detailed balance with unit sticking on r2SCAN+rVV10//rev-vdW-DF2 predicts that Cl adatom on Al-terminated NiAl(100) (remark: the same calculation in rev-vdW-DF2 missed its lab check on binding energies) has a log10 k_des(200 °C) in s⁻¹ of -32.7, a log10 k_des(300 °C) in s⁻¹ of -24.5 and a log10 k_des(400 °C) in s⁻¹ of -18.8.
HSE06 ΔSCF gives an added F atom (bonded to 1 Zr at 2.07 Å and 1 Hf at 2.08 Å with an angle of 116°; 0.2 Å into the orthorhombic Hf0.5Zr0.5O2 from the interface) at an O vacancy with added 2 F (charge +1; spin moment 1 μB; at the interface) in a stack of layer of (100)-oriented o-Hf0.5Zr0.5O2 with an amorphous SiO2 underlayer (remark: atoms' shifts narrowly missed their lab check; one small model of the interface; the alloy is an ordered stand-in; the mean of any spin-split line) a core-level F 1s binding energy (from the valence band maximum of orthorhombic Hf0.5Zr0.5O2, calibrated to one measured line) of 682.55 eV.
RPBE + transition-state theory with a kT/h prefactor predicts that a Ge dangling bond (backed by two Si and one Ge) near the interface of SiO2 on relaxed Si0.75Ge0.25(001) (0.9 Å into the Si0.75Ge0.25 from interface 1, total charge 0, reaction: Ge• + H2O → Ge-OH + H) (remark: one path at one site in one model; the released atom ends up bonded, not free; not checked against measurements) has a common logarithm of the forward rate coefficient in s⁻¹, with zero-point correction, at 125 °C of 5.9, a common logarithm of the forward rate coefficient in s⁻¹, with zero-point correction, at 400 °C of 9.0, a log10(k_reverse [s⁻¹]) at 125 °C, incl. ZPE of 6.5 and a log10(k_reverse [s⁻¹]) at 400 °C, incl. ZPE of 9.3.
transition-state theory with Eckart tunneling on PBE0-D3(BJ)//ωB97X-D3(BJ) gives the gas-phase ligand-exchange reaction ReF6 + SiH(CH3)3 → ReHF5 + SiF(CH3)3 (remark: not checked against measurements; part of the path wasn't followed, so the barrier may be higher; strong spin-orbit coupling is left out) a log10 rate constant (cm3 molecule-1 s-1, 100 °C, high-P limit) of -19.9, a log10 rate constant (cm3 molecule-1 s-1, 200 °C, high-P limit) of -18.8, a log10 rate constant (cm3 molecule-1 s-1, 300 °C, high-P limit) of -18.1 and a log10 rate constant (cm3 molecule-1 s-1, 400 °C, high-P limit) of -17.6.
r2SCAN predicts that a regular Si-Si bond with added H near the interface of SiO2 on relaxed Si0.25Ge0.75(001) (0.7 Å into the Si0.25Ge0.75 from interface 2) (remark: one site in one model; a metastable level in HSE06; the same calculation in HSE06 missed its lab check) has a (+1/0) charge transition level above the VBM of Si0.25Ge0.75 of 0.23 eV.
r2SCAN predicts that a suspended (100)-oriented film, 1.16 nm in thickness, of trimolybdenum silicide [Pm-3n, no. 223] (9 atomic layers, both faces Mo/Si-terminated) (remark: not checked against measurements) has a per-atom excess energy E_exc vs. bulk (0 K, extra atoms vs. diamond Si) of 0.372 eV per atom and an excess energy normalized by nominal surface area (T = 0 K, extra atoms referred to diamond-phase Si) of 2.37 J/m2.
HSE06 gives substitutional bismuth in silicon (charge 0, spin 1/2, about Td symmetry, nucleus: Si with 4 Si at 2.36 Å, 6.67 Å from the atom with the most spin, mean of 4 alike) (remark: the cell is far too small for this state; the isotropic part lacks core polarization) a smallest-magnitude principal value of the ²⁹Si hyperfine tensor of -6.31 MHz, a ²⁹Si principal hyperfine coupling constant (intermediate in magnitude) of -6.31 MHz and a largest-magnitude principal component of A(²⁹Si) of -6.55 MHz.
rev-vdW-DF2 on r2SCAN+rVV10 geometries predicts that the reaction Ti-O + H2 → Ti-H + H-O of one molecule with one Ti-O bond in a-SrTiO3 (at one 1.79 Å bond picked for a low transition state, with the attacked Ti bonded to 5 O, and the leaving O to 1 Ti and 3 Sr at angles of 108°, 119° and 131° to the bond) (remark: not checked against measurements; a learned potential made the glass; other bonds change too; the search is unsure in glasses with a metal) has a ΔE(free molecule + empty glass → pre-reaction complex) of 0.39 eV.
BEEF-vdW on rescaled rev-vdW-DF2 geometries predicts that ruthenium replacing one silicon atom in the outermost layer of the (0001) surface of Ti5Si3 terminated by silicon and titanium (remark: the same calculation in rev-vdW-DF2 missed its lab check on pure metals; reference state: run without spin, though it may be magnetic) has a segregation energy ΔE_seg referenced to a like site 5.1 Å beneath the surface (negative values favour this site) of -0.60 eV.
LAK on r2SCAN geometries predicts that an O atom (bonded to 2 Ga and 1 Zn; 3.06 Å from the defect) at an O vacancy holding one H (charge +1; as H on metal; the missing O was bonded to 2 Ga and 1 Zn; nearest metals Zn at 1.7 Å, Ga at 1.8 Å, Ga at 3.1 Å, Ga at 3.3 Å and Ga at 3.3 Å) in a-GaZnO (Ga:Zn = 2:1) (remark: such values missed their lab check; a learned potential made the glass) has an oxygen-17 quadrupolar coupling C_Q of -4.18 MHz.
PW6B95-D3(BJ)//ωB97X-D3(BJ) predicts that the product complex of the gas-phase protolysis Ta((CH3)3CN)(N(CH3)2)3 + H2O2 → Ta((CH3)3CN)(N(CH3)2)2(OOH) + HN(CH3)2 (singlet) (remark: not checked against measurements) has an enthalpy relative to the separated reactants at 298 K of -124.1 kJ mol⁻¹.
HSE06 gives a P vacancy near the interface of pseudomorphic In0.5Ga0.5P on GaAs(001) (6.3 Å into the In0.5Ga0.5P from interface 1, at a site bonded to 2 Ga + 2 In, Fermi level at the VBM of GaAs, against black P) (remark: one site in one model; includes a wider rearrangement of the stack; not checked against measurements) a formation energy of the defect with charge q = -3 of 6.45 eV.